{"compound": "Mn3Al", "space_group": "I4/mmm", "method": "DFT-r2SCAN", "bulk modulus B [GPa]": 101}
{"compound": "Rh5IrAs3(031) surface", "space_group": "Imm2, no. 44", "method": "BEEF-vdW, on RPBE's structures", "BEEF-vdW hydrogen adsorption energy E_ads [eV]": -0.33, "BEEF-vdW sulfur adsorption energy E_ads [eV]": -1.00, "E_ads(H) − E_ads(S) (BEEF-vdW) [eV]": 0.67}
{"compound": "La6Rh5(10-11) surface", "space_group": "P-31c, no. 163", "method": "DFT-r2SCAN", "workfunction [eV]": 2.7}
{"compound": "CsCl-type RhIn", "space_group": "Pm-3m", "system": "(211) surface", "method": "DFT-r2SCAN", "workfunction [eV]": 4.5}
{"compound": "Ba23PbSb8(BO3)8", "space_group": "P3m1, no. 156", "method": "DFT-r2SCAN", "ρ [g/cm3]": 5.05, "signed distance to the hull of all other phases (positive above) [meV atom⁻¹]": 22, "cohesive energy per atom [eV/atom]": 5.41}
{"compound": "CsRu8Si6As2", "space_group": "P4/mmm, no. 123", "method": "DFT-r2SCAN", "formation energy per atom [eV/atom]": -0.6}
{"compound": "Ba3MgAu5", "space_group": "P-62m", "method": "DFT-r2SCAN", "shear modulus G [GPa]": 17, "Young's modulus [GPa]": 44}
{"compound": "Cd14GeTe16", "space_group": "Pmm2, no. 25", "method": "r²SCAN+rVV10", "shear modulus G [GPa]": 13, "Young's modulus [GPa]": 35}